DFT results

r2SCAN+U run on Li2FeGeO4 (space group Pmn21) finished: volume = 10.9 Å3/atom
r2SCAN+rVV10 run on Y6Ge2Te3S (space group C2/m, No. 12) finished: theoretical VBM–CBM gap = 0.00 eV
r2SCAN+rVV10 run on KTl2RuBr8 (space group P2/m) finished: plasma energy = 1.46 eV, rms band velocity at the Fermi level = 2.02 ×10⁵ m/s, product of electrical resistivity ρ and carrier mean free path λ = 49.3 ×10⁻¹⁶ Ω m², min. plasma freq. = 1.22 eV, maximum plasma energy ħω_p = 1.86 eV, figure of merit ρλ along the optimal transport axis = 32.6 ×10⁻¹⁶ Ω m²
r²SCAN run on Ti4NiGaN2 (space group P-6m2, No. 187) finished: elastic stiffness C11 = 316 GPa, elastic stiffness C12 = 126 GPa, elastic stiffness C13 = 106 GPa, elastic stiffness C33 = 334 GPa, elastic stiffness C44 = 77.8 GPa
r²SCAN run on BaPdGe (space group P213) finished: R(450 nm) = 49 %, R(550 nm) = 52 %, R(633 nm) = 48 %, R(650 nm) = 47 %
r²SCAN run on ScRu6P4 (space group P-6m2, No. 187) finished: compression modulus = 255 GPa
r²SCAN run on Co2Pt (space group Cmcm, No. 63) finished: volume dependence of the magnetic moment, ∂ln m/∂ln V = 0.46, K = 230 GPa
r2SCAN+rVV10 run on CsScUS5 (space group Cmcm, No. 63) finished: S–S nearest-neighbor distance = 2.09 Å, nearest-neighbour Sc–S distance = 2.57 Å, nearest-neighbour U–S distance = 2.76 Å, nearest-neighbour Cs–S distance = 3.49 Å
r²SCAN run on MgFe2Rh3 (space group P4/mmm) finished: absorption cross section per unit volume of a small sphere in water from 400 to 700 nm = 10 μm²/μm³, absorption cross section per unit volume of a small sphere in water from 700 to 1350 nm = 3.6 μm²/μm³
r²SCAN run on Y6Pd5Cu (space group Cmmm) (remark: metallic, and in good metals electrons carry most of the heat) finished: ratio of bulk to shear moduli (K/G) = 2.78, longitudinal speed of sound = 4.32 km/s, transverse wave speed c_T = 2.13 km/s, average speed of sound = 2.39 km/s, Debye temperature T_D = 257 K, glass limit of κ_lat = 0.62 W/m-K
r2SCAN+rVV10 shifted to the HSE06 gap run on C11H15N3O7 (space group P-1, No. 2) finished: absorption threshold for vertical transitions at α = 1 μm⁻¹ = 3.18 eV, theoretical blueshift of the absorption onset from the bandgap = 0.05 eV, absorption threshold for vertical transitions at α = 10 μm⁻¹ = 3.18 eV, direct absorption coefficient at 589 nm = 0.00 per μm, maximum theoretical PV efficiency for a 0.5-micrometer-thick absorber (direct absorption only) = 2.9 %
r²SCAN run on Y4As2PS (space group P2/m) finished: N_4d(E_F) of Y in states/(eV·Y atom) = 0.32, N_4s(E_F) of As in states/(eV·As atom) = 0.001, N_4p(E_F) of As in states/(eV·As atom) = 0.067, N_3p(E_F) of P in states/(eV·P atom) = 0.061, N_3p(E_F) of S in states/(eV·S atom) = 0.043